1. triclinic Li4TeO5 (P-1, triclinic): DFT (r2SCAN) n-type DOS effective mass 0.71 m₀, effective density of states for electrons at room temperature 1.5e+19 cm^-3, energy offset of the second conduction band from the first 1.45 eV, m_h* 3.8 m₀, density-of-states mass m_d* for holes 6.9 m₀, effective density of states in the valence band at room temperature 4.5e+20 cm^-3
2. Sr6YMn(BO3)6 (P-1): r2SCAN+U n-type DOS effective mass 10 m₀, effective density of states for electrons at room temperature 8.3e+20 cm^-3, energy separation to the next conduction band of the same spin 3.40 eV, ΔE from CBM to opposite-spin CBM 2.03 eV, m_h* 16 m₀, density-of-states mass m_d* for holes 6.3 m₀
3. Ba5Sb2O2 (P4/mmm): r2SCAN+rVV10 n-type DOS effective mass 0.30 m₀, effective density of states for electrons at room temperature 4.1e+18 cm^-3, energy offset of the second conduction band from the first 0.54 eV, m_h* 0.34 m₀, density-of-states mass m_d* for holes 0.58 m₀, effective density of states in the valence band at room temperature 1.1e+19 cm^-3
4. orthorhombic Ca2BN2H (Pnma, orthorhombic): DFT (r2SCAN) n-type DOS effective mass 2.3 m₀, effective density of states for electrons at room temperature 8.9e+19 cm^-3, energy offset of the second conduction band from the first 0.00 eV, m_h* 1.5 m₀, density-of-states mass m_d* for holes 1.4 m₀, effective density of states in the valence band at room temperature 3.9e+19 cm^-3
5. monoclinic In2CrZr2S6 (C2/m, monoclinic): DFT (r2SCAN) n-type DOS effective mass 2.1 m₀, effective density of states for electrons at room temperature 7.6e+19 cm^-3, energy separation to the next conduction band of the same spin 0.03 eV, m_h* 1.4 m₀, density-of-states mass m_d* for holes 1.9 m₀, effective density of states in the valence band at room temperature 6.5e+19 cm^-3
6. cubic Rb2CuAsCl6 (Fm-3m, cubic): r2SCAN+rVV10 n-type DOS effective mass 0.90 m₀, effective density of states for electrons at room temperature 2.1e+19 cm^-3, energy offset of the second conduction band from the first 2.19 eV, m_h* 0.42 m₀, density-of-states mass m_d* for holes 1.1 m₀, effective density of states in the valence band at room temperature 3.1e+19 cm^-3
7. triclinic TlZnBr3 (P1, triclinic): r2SCAN+rVV10 n-type DOS effective mass 1.0 m₀, effective density of states for electrons at room temperature 2.6e+19 cm^-3, energy offset of the second conduction band from the first 0.06 eV, m_h* 3.0 m₀, density-of-states mass m_d* for holes 5.1 m₀, effective density of states in the valence band at room temperature 2.9e+20 cm^-3
8. rhombohedral Na8AmSi6O18 (R-3m, rhombohedral): DFT (r2SCAN) n-type DOS effective mass 11 m₀, effective density of states for electrons at room temperature 8.6e+20 cm^-3, energy separation to the next conduction band of the same spin 0.00 eV, ΔE from CBM to opposite-spin CBM 1.89 eV, m_h* 18 m₀, density-of-states mass m_d* for holes 10 m₀
9. trigonal CsCoSbCl6 (P312, trigonal): r2SCAN+U+rVV10 n-type DOS effective mass 13 m₀, effective density of states for electrons at room temperature 1.2e+21 cm^-3, energy separation to the next conduction band of the same spin 0.60 eV, ΔE from CBM to opposite-spin CBM 0.99 eV, m_h* 14 m₀, density-of-states mass m_d* for holes 13 m₀
10. trigonal CsRhTeO6 (P312, trigonal): DFT (r2SCAN) n-type DOS effective mass 8.6 m₀, effective density of states for electrons at room temperature 6.3e+20 cm^-3, energy separation to the next conduction band of the same spin 0.06 eV, m_h* 7.3 m₀, density-of-states mass m_d* for holes 7.2 m₀, effective density of states in the valence band at room temperature 4.9e+20 cm^-3
11. K6PaO6 (R-3): DFT (r2SCAN) n-type DOS effective mass 10 m₀, effective density of states for electrons at room temperature 8.2e+20 cm^-3, energy separation to the next conduction band of the same spin 2.86 eV, ΔE from CBM to opposite-spin CBM 2.85 eV, m_h* 29 m₀, density-of-states mass m_d* for holes 17 m₀
12. LiCu2VSe4 (P-42m): DFT (r2SCAN) n-type DOS effective mass 5.0 m₀, effective density of states for electrons at room temperature 2.8e+20 cm^-3, energy offset of the second conduction band from the first 0.12 eV, m_h* 0.73 m₀, density-of-states mass m_d* for holes 1.9 m₀, effective density of states in the valence band at room temperature 6.6e+19 cm^-3
13. monoclinic K2RuCl6 (potassium hexachlororuthenate(IV)) (C2/m, monoclinic): r2SCAN+rVV10 n-type DOS effective mass 13 m₀, effective density of states for electrons at room temperature 1.1e+21 cm^-3, energy separation to the next conduction band of the same spin 0.00 eV, m_h* 5.5 m₀, density-of-states mass m_d* for holes 7.1 m₀, effective density of states in the valence band at room temperature 4.8e+20 cm^-3
14. CoTcO4Cl (P-1): r2SCAN+U+rVV10 n-type DOS effective mass 6.5 m₀, effective density of states for electrons at room temperature 4.2e+20 cm^-3, energy separation to the next conduction band of the same spin 0.01 eV, ΔE from CBM to opposite-spin CBM 0.09 eV, m_h* 3.5 m₀, density-of-states mass m_d* for holes 5.6 m₀
15. triclinic C8H9BrF3NO (P1, triclinic): r2SCAN+rVV10 n-type DOS effective mass 4.3 m₀, effective density of states for electrons at room temperature 2.3e+20 cm^-3, energy offset of the second conduction band from the first 0.05 eV, m_h* 13 m₀, density-of-states mass m_d* for holes 11 m₀, effective density of states in the valence band at room temperature 9.6e+20 cm^-3
16. trigonal KMgMoCl6 (P-31c, trigonal): r2SCAN+U+rVV10 n-type DOS effective mass 15 m₀, effective density of states for electrons at room temperature 1.5e+21 cm^-3, energy separation to the next conduction band of the same spin 0.00 eV, ΔE from CBM to opposite-spin CBM 0.34 eV, m_h* 9.4 m₀, density-of-states mass m_d* for holes 9.4 m₀
17. monoclinic Ho2NiB4O10 (P21/c, monoclinic): r2SCAN+U n-type DOS effective mass 18 m₀, effective density of states for electrons at room temperature 1.9e+21 cm^-3, energy separation to the next conduction band of the same spin 0.00 eV, ΔE from CBM to opposite-spin CBM 1.49 eV, m_h* 5.8 m₀, density-of-states mass m_d* for holes 4.1 m₀
18. triclinic KSbIF3 (P-1, triclinic): DFT (r2SCAN) n-type DOS effective mass 1.9 m₀, effective density of states for electrons at room temperature 6.7e+19 cm^-3, energy offset of the second conduction band from the first 0.10 eV, m_h* 3.6 m₀, density-of-states mass m_d* for holes 6.3 m₀, effective density of states in the valence band at room temperature 4e+20 cm^-3
19. orthorhombic (H3O)Cl·5H2O (Pbcm, orthorhombic): r2SCAN+rVV10 n-type DOS effective mass 0.49 m₀, effective density of states for electrons at room temperature 8.6e+18 cm^-3, energy offset of the second conduction band from the first 0.30 eV, m_h* 12 m₀, density-of-states mass m_d* for holes 16 m₀, effective density of states in the valence band at room temperature 1.6e+21 cm^-3
20. monoclinic KSr2ScCl8 (P2/m, monoclinic): r2SCAN+rVV10 n-type DOS effective mass 19 m₀, effective density of states for electrons at room temperature 2e+21 cm^-3, energy offset of the second conduction band from the first 0.00 eV, m_h* 6.9 m₀, density-of-states mass m_d* for holes 9.0 m₀, effective density of states in the valence band at room temperature 6.7e+20 cm^-3
21. monoclinic P4O3S6 (P21/m, monoclinic): r2SCAN+rVV10 n-type DOS effective mass 3.1 m₀, effective density of states for electrons at room temperature 1.4e+20 cm^-3, energy offset of the second conduction band from the first 0.02 eV, m_h* 3.0 m₀, density-of-states mass m_d* for holes 3.3 m₀, effective density of states in the valence band at room temperature 1.5e+20 cm^-3
22. monoclinic RbTlBe2F8 (C2/m, monoclinic): DFT (r2SCAN) n-type DOS effective mass 1.6 m₀, effective density of states for electrons at room temperature 5.3e+19 cm^-3, energy offset of the second conduction band from the first 4.49 eV, m_h* 14 m₀, density-of-states mass m_d* for holes 19 m₀, effective density of states in the valence band at room temperature 2.1e+21 cm^-3
23. CoV5(PO4)6 (P1): r2SCAN+U n-type DOS effective mass 12 m₀, effective density of states for electrons at room temperature 1e+21 cm^-3, energy separation to the next conduction band of the same spin 0.51 eV, ΔE from CBM to opposite-spin CBM 0.27 eV, m_h* 23 m₀, density-of-states mass m_d* for holes 8.5 m₀
24. tetragonal LaCmV2O8 (I-4m2, tetragonal): DFT (r2SCAN) n-type DOS effective mass 0.73 m₀, effective density of states for electrons at room temperature 1.6e+19 cm^-3, energy separation to the next conduction band of the same spin 0.58 eV, ΔE from CBM to opposite-spin CBM 0.10 eV, m_h* 7.4 m₀, density-of-states mass m_d* for holes 6.1 m₀